{"formula": "C8H6O5Pb", "sg": "P21/c, monoclinic", "xc": "r2SCAN+rVV10", "hole mass (at 8° from a) [m_e]": 11, "hole mass (at 8° from the normal to the ab plane) [m_e]": 18, "hole mass (along b) [m_e]": 29}
{"formula": "NiH2P2O6·6H2O", "sg": "P21/c", "xc": "r2SCAN+U+rVV10", "hole mass (along b) [m_e]": 8.7}
{"formula": "PuSeI", "sg": "Pmmn, orthorhombic", "xc": "r2SCAN+rVV10", "hole mass (along b) [m_e]": 2.4, "hole mass (along a) [m_e]": 39}
{"formula": "Al3AsSe3", "sg": "Cm", "xc": "r2SCAN+rVV10", "hole mass (along b) [m_e]": 0.36, "hole mass (at 4° from a) [m_e]": 2.9, "hole mass (at 4° from the normal to the ab plane) [m_e]": 15}
{"formula": "rubidium barium zinc oxide Rb2BaZn2O4", "sg": "C2/m, monoclinic", "xc": "DFT-r2SCAN", "hole mass (along b) [m_e]": 2.1, "hole mass (at 4° from c) [m_e]": 2.2, "hole mass (at 4° from the normal to the bc plane) [m_e]": 5.0}
{"formula": "CaBiO3", "sg": "R3", "xc": "DFT-r2SCAN", "hole mass (in the ab plane) [m_e]": 10, "hole mass (along c) [m_e]": 3.9}
{"formula": "KCu2TaS4", "sg": "Ama2", "xc": "DFT-r2SCAN", "hole mass (along a) [m_e]": 0.74, "hole mass (along c) [m_e]": 4.1, "hole mass (along b) [m_e]": 6.7}
{"formula": "Li2(NH3)8Te2", "sg": "P-1, triclinic", "xc": "r2SCAN+rVV10", "hole mass (at 2° from [10−1]) [m_e]": 6.1, "hole mass (at 17° from [101]) [m_e]": 21}
{"formula": "lanthanum scandium sulfide LaSc3S6", "sg": "P21/m, monoclinic", "xc": "DFT-r2SCAN", "hole mass (at 5° from [10−1]) [m_e]": 0.32, "hole mass (along b) [m_e]": 0.92, "hole mass (at 6° from [101]) [m_e]": 1.4}
{"formula": "ZnNi9O10", "sg": "P-1", "xc": "r2SCAN+U", "hole mass (at 5° from b) [m_e]": 0.77, "hole mass (at 6° from the normal to the bc plane) [m_e]": 5.0}
{"formula": "neodymium copper oxide Nd2Cu2O5", "sg": "Pbam, orthorhombic", "xc": "DFT-r2SCAN", "hole mass (along c) [m_e]": 0.92, "hole mass (along a) [m_e]": 6.2, "hole mass (along b) [m_e]": 7.4}
{"formula": "C31H16BF13N2", "sg": "P1", "xc": "r2SCAN+rVV10", "hole mass (at 23° from [10−1]) [m_e]": 5.1, "hole mass (at 6° from [111]) [m_e]": 9.7, "hole mass (at 18° from [1−11]) [m_e]": 11}